## Nb substituting for Rh at the Σ3 (111)[1-10] symmetric tilt grain boundary in RhAl with the CsCl structure, solute coverage of one atom per 0.61 nm²
DFT (r2SCAN) results
remark: not checked against measurements
segregation energy from a substitutional site in bulk RhAl (negative if bound) (most stable site): -1.62 eV